Simulation summary

HSE06 (partly with r²SCAN force constants) + T-matrix and Boltzmann transport run on β-silicon nitride, C substituting for N (C_N), C at the 2c N site on the threefold axis, relaxed off-centre, charge +1, free-carrier scattering excluded, defect density 1×10²⁰ cm⁻³, isotropic average (remark: the same calculation in r2SCAN missed its lab check on dopants that give free carriers; the defect's scattering is probably a little low; this method makes the pure crystal's conductivity far too high) finished: additional thermal resistivity at room temperature = 2.3 m K/kW